According to r2SCAN+rVV10, a free-standing (110) film of 8 cation layers cut from polar orthorhombic (Pca21) Hf0.5Zr0.5O2 (polar axis c, Hf and Zr in alternate planes, with 3 × (O replaced by 2 F) on each face per 37 Å² cell) (remark: not checked against measurements; it may have no barrier to the lower form; only metastable) has a mean bond length of F bound to 2 cations (inside the film) of 2.16 Å and a mean Bader charge of F bound to 2 cations (inside the film) of -0.80 e.
According to r2SCAN+rVV10, a free-standing (001) film of 6 cation layers cut from polar orthorhombic (Pca21) ZrO2 (polar axis c, with 1 × (O replaced by 2 F) on each face per 27 Å² cell, faces named by its polarization as cut) (remark: not checked against measurements; the film left that phase as it relaxed, and what it became depends on the search) has a mean bond length of F bound to 2 cations (at the polarization's negative face) of 2.14 Å, a mean Bader charge of F bound to 2 cations (at the polarization's negative face) of -0.77 e, a mean bond length of O bound to 2 cations (at the polarization's negative face) of 1.95 Å, a mean Bader charge of O bound to 2 cations (at the polarization's negative face) of -1.17 e, a mean bond length of O bound to 3 cations (at the polarization's negative face) of 2.11 Å and a mean Bader charge of O bound to 3 cations (at the polarization's negative face) of -1.32 e.
According to r2SCAN+rVV10, a free-standing (011) film of 4 cation layers cut from polar orthorhombic (Pca21) HfO2 (polar axis c, with 1 × (F⁻ added on the positive face and O replaced by F on the negative face) per 37 Å² cell) (remark: not checked against measurements) has a mean bond length of F bound to 2 cations (at the polarization's negative face) of 2.19 Å, a mean Bader charge of F bound to 2 cations (at the polarization's negative face) of -0.78 e, a mean bond length of O bound to 2 cations (at the polarization's negative face) of 2.00 Å, a mean Bader charge of O bound to 2 cations (at the polarization's negative face) of -1.26 e, a mean bond length of O bound to 3 cations (at the polarization's negative face) of 2.11 Å and a mean Bader charge of O bound to 3 cations (at the polarization's negative face) of -1.30 e.